rev-vdW-DF2 gives ordered GaP0.8Sb0.2 (space group #44) an electron effective mass of 0.08 m_0.
r2SCAN meta-GGA predicts that LiRhS2 (space group P-3m1) (+1.5% shear strain between [0001] and [1-100]) has a minimum optical phonon frequency ω_min at the Γ point (imaginary modes negative) of 166.7 cm^-1, a relative permittivity εr (electronic contribution, averaged over directions) of 11.67 and a direction-averaged n(0) of 3.416.
r2SCAN+rVV10 predicts that Fe2AsPTe2 (space group #2) has an enthalpy of formation of -0.20 eV atom⁻¹.
vdW-DF2 gives Pd2Ti (space group #139) (uniaxial [100] strain of +1%) a N(E) within ~0.2 eV of EF of 0.723 states/eV per atom, a Fermi-surface average of vF of 2.888 10⁵ m/s and a stress along the uniaxial loading direction (positive for tension) of -0.791 GPa.
DFT (PBEsol) predicts that BaCaPdO4 (space group P2/m) has a K0 of 95 GPa.
HSE12s gives Pd5NiHf3Mg3 (space group #35) a cell volume per atom of 17.2 Å^3/atom.
MACE-MPA-0 (machine-learned potential) predicts that RbNaTe (space group #189) has an enthalpy of formation of -0.77 eV atom⁻¹.
HSE06 hybrid DFT predicts that Ir2MoZr3 (space group #65) has a K0 of 199 GPa.